intermetallic Fe2PtPd (Cmmm, no. 65) | WC | net magnetic moment μ 1.63 μ_B/atom
intermetallic Co3Cu2 (P-3m1, no. 164), ε_[0001] = +1.2%, uniaxial | BLYP | net magnetic moment μ 0.91 μ_B/atom